First-principles data

Q: What does r²SCAN+U+rVV10 give for nickel orthotitanate in Fd-3m, cubic (temperature: 300) (remark: without scattering by spins)?
A: The r2SCAN+U Boltzmann-transport lattice thermal conductivity κl along the highest-κ direction at 300 K is 25.59 W m⁻¹ K⁻¹, the r2SCAN+U BTE mean phonon thermal conductivity at 300 K neglecting phonon-isotope scattering is 26.12 W m⁻¹ K⁻¹, the κL along a at 300 K (BTE, r2SCAN+U) is 25.59 W m⁻¹ K⁻¹, the b-axis lattice thermal conductivity κl at T = 300 K from Boltzmann transport theory at the r²SCAN+U level is 25.59 W m⁻¹ K⁻¹ and the c-axis lattice thermal conductivity at 300 K from the Boltzmann transport equation with r2SCAN+U is 25.59 W m⁻¹ K⁻¹.

Task: estimate the r²SCAN result for CaLuHf2N4 in Imma.
Answer: mean atomic volume 13 A^3/atom

Q: What does r²SCAN+rVV10 give for Ge3Se2S in Pnma, orthorhombic?
A: The mean atomic volume is 23 A^3/atom.

Q: What does HSE06 give for Ni3GeO8 in R-3m, rhombohedral?
A: The calculated minimum direct energy gap is 2.91 eV.

Q: What does r²SCAN give for Sc3GeB in P4/mbm, tetragonal?
A: The enthalpy of formation is -0.6 eV/atom.

Q: What does r²SCAN give for AlBe2LiGe4S8Cl8 in P1, triclinic?
A: The magnetic moment is 0.0 μB/atom.

Task: estimate the HSE06 result for GeSeS in Pmmn, orthorhombic.
Answer: calculated minimum direct energy gap 1.10 eV and calculated E_gap with SO coupling 0.88 eV

Q: What does r²SCAN+rVV10 give for the Sr4Ge3N2(100) surface in P21/m, monoclinic?
A: The work function Φ is 2.2 eV.